{"formula": "Y4AuC2S", "sg": "P-6m2", "xc": "DFT-r2SCAN", "volume [Å3/atom]": 19.8}
{"formula": "Lu2Ir2O7", "sg": "Fd-3m", "xc": "DFT-r2SCAN", "ε_2^inter(0.5 eV)": 20, "ε_2^inter(0.75 eV)": 8.6, "ε_2^inter(1 eV)": 4.6, "ε_2^inter(1.25 eV)": 1.3, "ε_2^inter(1.5 eV)": 1.6, "ε_2^inter(2 eV)": 0.11}